Calculated properties

At the r2SCAN level, an In atom (neighbours O at 2.08, 2.09, 2.11 and 2.12 Å; H at 2.00 Å; nearest metal Zn at 3.13 Å; 2.0 Å from the defect) at an O vacancy holding two H (charge +1; as two H on metals; the missing O was bonded to 2 In and 1 Ga; nearest metals Ga at 1.7 Å, In at 2.0 Å, In at 2.4 Å, Ga at 3.3 Å and Zn at 3.9 Å) in InGaZnO₄ (amorphous, low density, 4.75 g/cm³) (remark: a learned potential made the glass; the structure isn't a minimum in HSE06; this method's Ga and In couplings were 30 to 70% too small in two measured radicals; the isotropic part lacks core polarization; this form is never the stable one in HSE06) shows an isotropic ¹¹⁵In hyperfine coupling of -59.9 MHz, a principal ¹¹⁵In hyperfine value (smallest in size) of -59.0 MHz, a principal ¹¹⁵In hyperfine value (middle in size) of -59.9 MHz and a principal ¹¹⁵In hyperfine value (largest in size) of -60.7 MHz.
According to r2SCAN, interstitial H in amorphous In-Ga-Zn oxide (In:Ga:Zn = 2:1:1) (charge -1, with H bonded to In at 1.79 Å, Zn at 1.95 Å, and 2.47 Å from the nearest O) (remark: a learned potential made the glass; this method's wavenumbers just missed their lab check) has a highest harmonic wavenumber of H of 1654 cm-1 and a Bader charge of H of -0.42 e.
According to DD-RSH-CAM, Ir on Ti's site in rutile TiO2 (space group P42/mnm) has a zero phonon line (hole capture at charge -1) of 2.19 eV, a relaxation energy (hole capture at charge -1) of 0.72 eV, a mean phonon energy (hole capture at charge -1) of 87 meV, a lower bound on the Huang Rhys factor (hole capture at charge -1) of 8.3, a classical barrier to nonradiative capture (hole capture at charge -1) of 0.76 eV and an emission peak if radiative (hole capture at charge -1) of 1.47 eV.
At the HSE06 on r2SCAN geometries level, an O atom (bonded to 2 In and 2 Zn at 1.91 to 2.18 Å) in amorphous In-Ga-Zn oxide (In:Ga:Zn = 1:3:2) (defect-free, quenched sample 4) (remark: such values missed their lab check; a learned potential made the glass) shows a quadrupole coupling C_Q of ¹⁷O of 3.62 MHz.
According to ωB97M-V/SMD//B3LYP-D4 with 12 explicit outer waters plus a DLPNO-CCSD(T) correction found without them, the aqueous equilibrium [SiO2(OH)2]²⁻ + C6H8O7 ⇌ [Si(C6H5O7)(OH)3]²⁻ + H2O (ligand, in any protonation state: citrate) (remark: not checked against measurements, and ωB97M-V/SMD's mean absolute error on binding constants is 1.8 log units) has a log10 of the equilibrium constant at 25 °C of 13.7.
At the r2SCAN+rVV10 level, one Pt atom on free-standing pristine monolayer 1H-WSe2 (remark: this method missed its lab check) shows a binding energy (at its deepest site, against the free atom, positive if bound) of 2.69 eV, an energy relative to the free atom (at the transition state for passing through) of -0.23 eV, an energy relative to bulk Pt (at its deepest site) of 3.42 eV and an energy relative to bulk Pt (at the transition state for passing through) of 5.88 eV.
According to HSE06, In on W's site in free-standing monolayer 2H-WSe2 (remark: such values missed their lab check) has a transition level above valence band (0/-1) of 1.20 eV, a transition level below conduction band (0/-1) of 0.87 eV and a transition level relative to the vacuum level (0/-1) of -4.27 eV.
At the r2SCAN+rVV10 level, the reaction MoCl5 → MoCl4* + Cl* at a full inhibitor layer of acetylacetone (enol) (bound by Hacac → C5H7O2* + ½ H2; 3.4 per nm²) on pristine (100) surface of TiN (1.78 nm² cell) (remark: not checked against measurements; the adsorbed precursor is ionized, so this holds only at about one per cell) shows an activation barrier (from the adsorbed state) of 1.01 eV.